Calculated properties

Formula & System & Functional & Remark & Quadrupole coupling C_Q of ¹⁷O [MHz] \\
\hline
low-density a-InGaZnO$_4$ (ρ = 5.24 g/cm³) & O atom (bonded to 2 In, 1 Ga and 1 Zn; to 1 In, 1 Ga and 1 Zn without the defect; 2.88 Å from the defect) at interstitial H (charge -1; as H on metal; nearest metals In at 1.7 Å, Ga at 2.7 Å, Zn at 3.0 Å, Zn at 3.3 Å and Ga at 3.5 Å) & LAK on r²SCAN geometries & such values missed their lab check; a learned potential made the glass; usually not the lowest form at this charge & 3.17 \\